Computed values

r2SCAN run on Lu3NiPd2Ga3 (P-62m) finished: volumetric mass density = 10.32 g cm⁻³, formation energy ΔE_cp relative to the most competing phases = 6 meV/atom, cohesive energy per atom = 4.65 eV atom⁻¹, total DOS at the Fermi energy = 0.59 per eV per atom
r2SCAN run on LaPdGa2 (Cmcm) finished: heat of formation = -0.80 eV atom⁻¹
the RPA on the volume (on PBEsol's orbitals) run on Ca2PN3 (Cmce) finished: volume in the random-phase approximation = 12.59 Å^3/atom
r2SCAN+rVV10 run on K2AgBiCl6 (Fm-3m) finished: magnetic moment per atom = 0.00 μB per atom